DFT results

| compound | symmetry | system | method | remark | result |
|---|---|---|---|---|---|
| InGaZnO4 | P2/m | Al on Ga's site next to Zn on Ga's site, Ga and Zn ordered in rows, charge -1, atom: Zn with 5 O at 1.98 to 2.37 Å, part of the defect | r2SCAN ΔSCF | such values missed their lab check, which had only other elements | ΔBE(Zn 2p) vs. defect-free bulk -0.52 eV; Zn 2p initial-state CLS vs. defect-free bulk -0.52 eV; core-hole screening component of the zinc 2p XPS chemical shift vs. the defect-free crystal 0.00 eV |
| amorphous InGaZnO_x (In/Ga/Zn molar ratio 1/1/2) | - | Zn atom (neighbours O at 1.83, 1.91 and 2.20 Å; H at 1.65 Å; nearest metal Ga at 2.74 Å; 1.65 Å from the defect) at an O vacancy holding one H (charge +1; as H on metal; the missing O was bonded to 1 In and 3 Zn; nearest metals Zn at 1.8 Å, In at 2.1 Å, Zn at 2.3 Å, Zn at 2.5 Å and Zn at 3.6 Å) | r2SCAN ΔSCF | not checked against measurements; a learned potential made the glass; without the cell's charged background, about 0.2 eV higher per unit of positive charge | EB(Zn 2p) − ⟨EB(Zn 2p, defect-free film)⟩ 0.36 eV |
| amorphous In-Ga-Zn oxide (In:Ga:Zn = 4:2:3) | - | Zn atom (neighbours O at 1.85, 1.90 and 2.04 Å; nearest metal Ga at 3.15 Å; 1.81 Å from the defect) at an O vacancy (charge +2; the missing O was bonded to 2 In, 1 Ga and 1 Zn; nearest metals Zn at 1.8 Å, Ga at 2.5 Å, In at 2.6 Å, In at 2.7 Å and Zn at 3.5 Å) | r2SCAN ΔSCF | not checked against measurements; a learned potential made the glass; the structure isn't a minimum in HSE06; without the cell's charged background, about 0.2 eV higher per unit of positive charge | EB(Zn 2p) − ⟨EB(Zn 2p, defect-free film)⟩ 0.66 eV |
| Ga-Zn-O in the amorphous phase (Ga:Zn at. ratio 1:2) | - | Zn atom (neighbours O at 1.94, 1.99 and 2.01 Å; H at 1.69 Å; nearest metal Zn at 2.59 Å; 1.69 Å from the defect) at interstitial H (charge -1; as H on metal; nearest metals Zn at 1.7 Å, Zn at 1.7 Å, Zn at 2.6 Å, Ga at 2.6 Å and Zn at 3.4 Å) | LAK ΔSCF on r2SCAN geometries | not checked against measurements; a learned potential made the glass; usually not the lowest form at this charge; without the cell's charged background, about 0.2 eV higher per unit of positive charge | EB(Zn 2p) − ⟨EB(Zn 2p, defect-free film)⟩ -0.42 eV |
| amorphous InGaZnO_x (In/Ga/Zn molar ratio 1/1/4) | - | Zn atom (neighbours O at 1.95, 1.96 and 2.03 Å; H at 1.70 Å; nearest metal Zn at 2.68 Å; 1.7 Å from the defect) at interstitial H (charge -1; as H on metal; nearest metals Zn at 1.7 Å, In at 1.9 Å, Zn at 2.5 Å, In at 2.9 Å and Zn at 3.2 Å) | r2SCAN ΔSCF | not checked against measurements; a learned potential made the glass; usually not the lowest form at this charge; without the cell's charged background, about 0.2 eV higher per unit of positive charge | EB(Zn 2p) − ⟨EB(Zn 2p, defect-free film)⟩ 0.48 eV |
| amorphous InGaZnO_x (In/Ga/Zn molar ratio 2/1/1) | - | Zn atom (neighbours O at 1.92, 1.98, 1.99 and 2.06 Å; nearest metal Zn at 2.71 Å), melt-quench model no. 6, without defects | HSE06 ΔSCF on r2SCAN geometries | not checked against measurements; a learned potential made the glass | EB(Zn 2p) − ⟨EB(Zn 2p, defect-free film)⟩ -0.04 eV |
| amorphous In-Ga-Zn oxide (In:Ga:Zn = 5:1:3) | - | Zn atom (neighbours O at 1.93, 2.02 and 2.06 Å; H at 1.64 Å; nearest metal Zn at 2.74 Å; 1.64 Å from the defect) at an O vacancy holding one H (charge +1; as H on metal; the missing O was bonded to 2 In and 2 Zn; nearest metals Zn at 1.7 Å, In at 2.5 Å, In at 2.7 Å, Zn at 2.8 Å and Ga at 3.1 Å) | HSE06 ΔSCF on r2SCAN geometries | not checked against measurements; a learned potential made the glass; includes a lasting rearrangement of the glass; without the cell's charged background, about 0.2 eV higher per unit of positive charge | EB(Zn 2p) − ⟨EB(Zn 2p, defect-free film)⟩ 0.35 eV |
| amorphous In-Ga-Zn oxide (In:Ga:Zn = 1:2:1) | - | Zn atom (neighbours O at 1.94, 1.96 and 2.24 Å; H at 1.59 Å; nearest metal Ga at 2.91 Å; 1.59 Å from the defect) at interstitial H (charge -1; as H on metal; nearest metals Zn at 1.6 Å, Ga at 1.8 Å, In at 3.1 Å, Ga at 3.2 Å and Ga at 3.2 Å) | HSE06 ΔSCF on r2SCAN geometries | not checked against measurements; a learned potential made the glass; usually not the lowest form at this charge; without the cell's charged background, about 0.2 eV higher per unit of positive charge | EB(Zn 2p) − ⟨EB(Zn 2p, defect-free film)⟩ 0.04 eV |